Calculations on PmPaSe₄ [C2/m, No. 12] with r²SCAN+rVV10 yield an electron effective mass of 4.80 electron masses.
Calculations on Rb2ReBr4F2 [C2/m] with r²SCAN+rVV10 yield an electron effective mass of 15.00 electron masses.
Calculations on Ba₃Hf₂S₇ [Cmmm, No. 65] with r²SCAN+rVV10 yield an electron effective mass of 0.29 electron masses.
Calculations on CsLiRhF₆ [P312, No. 149] with r2SCAN meta-GGA yield an electron effective mass of 47.00 electron masses.